Calculated properties

- Mn substituting for Rh at the Σ5 (310)[001] symmetric tilt grain boundary in CsCl-type RhAl, one solute atom per 0.84 nm²: DFT (r2SCAN) (remark: not checked against measurements) energy change on moving the solute from a substitutional site in bulk RhAl to the most stable segregation site -0.81 eV